| Compound | Method | Remark | Result |
|---|---|---|---|
| the reaction CoCp(CO)2* → CoCp(CO)* + CO* on Al/Co-terminated CoAl(110) | rev-vdW-DF2 | the program warned about an electronic state; it probably has a faster way to split | Co–C distance in the transition state, breaking bond 2.32 Å; absolute value of the transition-state imaginary frequency, frozen slab 56 cm-1; net QTAIM charge on the adsorbate in the transition state -1.21 e; ZPE correction to the forward barrier 0.00 eV |
| Co(CO)2(a) → Co(CO)(a) + CO(a) at the Si-terminated CoSi2(111) surface | rev-vdW-DF2 | - | Co–C distance in the transition state, breaking bond 2.34 Å; absolute value of the transition-state imaginary frequency, frozen slab 56 cm-1; net QTAIM charge on the adsorbate in the transition state -0.52 e; ZPE correction to the forward barrier -0.01 eV |
| the reaction Co(CH2CHCH2)(CO)3* + H* → Co(CO)3* + CH3CHCH2* on Co/Si-terminated CoSi(100) | rev-vdW-DF2 | the saddle is only one stage's, and another may be higher; DFT didn't follow the whole path | Co–C distance in the transition state, breaking bond 2.06 Å; C-H bond length in the transition state (forming bond) 1.73 Å; absolute value of the transition-state imaginary frequency, frozen slab 665 cm-1; net QTAIM charge on the adsorbate in the transition state -0.60 e; ZPE correction to the forward barrier -0.02 eV |